Formula  Space group  Method  Density of states at the Fermi energy [per eV per atom]
Sr$_2$Pd$_4$Ge$_3$Si  No. 115  r2SCAN meta-GGA  0.44
Zr3Ir6Si5  Pmmn  r2SCAN meta-GGA  0.42